First-principles data

r²SCAN+U gives Ag₂MnTeO₆ (R3) (temp. 300 K) a median heat-carrier speed in the least thermally conductive direction of 2.4 km/s. r2SCAN predicts that Ba3Co(CN)3 (P63/m) (at 300 K) has a median group velocity of heat-carrying phonons along the direction of highest thermal conductivity of 1.7 km/s. r²SCAN+rVV10 predicts that SiH (P-3m1) (at 300 K) has a median group velocity of heat-carrying phonons along the direction of highest thermal conductivity of 3.6 km/s and a median relaxation time of heat-carrying phonons along the highest-κ direction of 7.0 ps. r2SCAN predicts that AgP₂O₆ (Cmcm) (temp. 600 K) has a median heat-carrier speed in the least thermally conductive direction of 2.1 km/s and a median lifetime of heat-carrying phonons along the direction of lowest thermal conductivity of 1.3 ps.